When monoclinic As5 La6 P1 [C2/m] is calculated with r2SCAN+rVV10, the elastic modulus c$_{44}$ is 58.7 GPa, the elastic modulus c$_{55}$ is 58.5 GPa, the elastic modulus c$_{66}$ is 45.7 GPa, the elastic modulus c$_{15}$ is -18.0 GPa, the elastic modulus c$_{25}$ is 18.1 GPa and the elastic modulus c$_{35}$ is 0.0 GPa.